Formula; Symmetry; Functional; Magnetic moment per atom [Bohr magnetons per atom]
PbAl6P6Te2S24; #1; r2SCAN+rVV10; 0.00
MgGe2O5; Pnma; r²SCAN; 0.00
Ba8Zr7TiO24; #221; r²SCAN; 0.00
PbSbTe; #156; r2SCAN+rVV10; 0.00
Tl2Ag2TeS; #11; r2SCAN+rVV10; 0.00
Li3B2; R-3m; r2SCAN+rVV10; 0.00
CaLa2Y; #166; r²SCAN; 0.00
calcium metavanadate; #15; r2SCAN+U; 0.00
PtSnO3; R-3; r2SCAN+rVV10; 0.00
BiAl2Se4; #126; r2SCAN+rVV10; 0.00
Rb2NaIn3Te6; Fmmm; r2SCAN+rVV10; 0.00
CuAsSe; #62; HSE; 0.00
SrZnOTe; R3m; rev-vdW-DF2; 0.00
InGe2Te; P-3m1; r2SCAN+rVV10; 0.00
Ca3As2O6; P-1; r²SCAN; 0.00
SrFe3NiP12; #148; r²SCAN; 0.00
Ca2(CN2)Cl2; C2/m; r2SCANh; 0.00
Ac3Cu3Bi4; #220; r²SCAN; 0.00
Ag2PdPtS4; #10; HSE; 0.00
LaPtSb; F-43m; r²SCAN; 0.00
HfZrAlSi; #38; GGA-PBEsol; 0.00
TaNbB4; P6/mmm; r²SCAN; 0.00
CsAgSiTe3; #17; r²SCAN; 0.00
MnCu2; #139; r²SCAN; 1.32
MgIn2Ga2O7; P63mc; r²SCAN; 0.00
NaVW2S6; #193; r2SCAN+rVV10; 0.00
GeSe; C2/m; r2SCAN+rVV10; 0.00
KNa3C18F2; #191; r²SCAN; 0.00
LaB3O6; Cc; HSE; 0.00
La2Cu2O5; #2; r2SCAN+U; 0.00
ZnGa3Ge2Te2; #5; r2SCAN+rVV10; 0.00
BeAl2Se4; #227; GGA-PBEsol; 0.00